Calculated properties

crystal & space group & functional & electronic permittivity by r2SCAN \\
\hline
Bi$_2$MgO$_4$ & P4$_2$/mbc & r2SCAN & 4.59 \\
K$_2$BiNbO$_6$ & Pmc2$_1$ & r2SCAN & 5.96 \\
TlIn$_2$(BO$_3$)$_3$ & C2/c & r2SCAN & 3.73 \\
Mg$_3$ZnO$_4$ & Pm-3m & r2SCAN & 3.43 \\
Zn5Te4Se & P3m1 & r2SCAN & 7.45 \\
Ba2IF3 & P4/nmm & r2SCAN & 2.91 \\
LiCaB$_9$ & P4/mmm & r2SCAN & 7.27 \\
double perovskite Sr$_2$InTaO$_6$ & - & r2SCAN & 4.12 \\